Within r2SCAN, the V_Al–B complex in AuAl<sub>2</sub> (space group Fm-3m) (B coordination: 7 Al + 1 Au, one Au atom shifted from Au site to Al site) (remark: not checked against measurements; the lowest interstitial has a host atom off its site, which may take a high barrier to reach) is found to have a binding energy of interstitial B to the vacancy (positive if they attract, without zero-point energy) of 2.24 eV and a binding energy of interstitial B to the vacancy (positive if they attract, with zero-point energy) of 2.23 eV.
The V_Si–B complex in MoSi<sub>2</sub> (space group I4/mmm) (B adjacent to 5 Si and 5 Mo) was studied in RPBE on rescaled r2SCAN geometries (remark: not checked against measurements), where its binding energy of interstitial B to the vacancy (positive if they attract, without zero-point energy) equals 2.62 eV and its binding energy of interstitial B to the vacancy (positive if they attract, with zero-point energy from r2SCAN) equals 2.68 eV.